{"compound": "AgFe11O17", "space_group": "Cm", "method": "PBE+U", "unit-cell edge length a [angstrom]": 10.45, "unit cell dimension b [angstrom]": 6.012, "c-axis length [angstrom]": 12.25, "conventional unit cell angle β [degrees]": 105.1}